First-principles data

Compound & Symmetry & Case & Functional & Lowest optical phonon at the zone centre (negative if imaginary) [cm⁻¹] \\
\hline
B27 titanium monosilicide & - & under uniaxial strain of +1% in the [010] direction & PBEsol & 171.7 \\
HfZrSe4 & I-4m2 & +1.5% uniaxial strain along [001] & PBE & -28.30 \\
CrMnS2 & Imm2 & - & MACE-MPA-0 (machine-learned potential) & 87.25 \\
indium monosulfide & P-6m2 & ε_biax = +3% in the (0001) plane & PBE+D3(BJ) & 25.74 \\
Bi6S2Se3Te4 & Cm & - & PET-OMat-S+D3(BJ) (machine-learned potential) & 34.13 \\
Pb2SnNbO6 & P4/mmm & - & SevenNet-l3i5 (machine-learned potential) & -67.03 \\
SnPb2S3 & Immm & (001) in-plane biaxial strain of +4.5%, no out-of-plane cell relaxation & PBEsol & -109.0 \\
MgHgO2 & P3m1 & - & PET-OMat-S (machine-learned potential) & 57.39 \\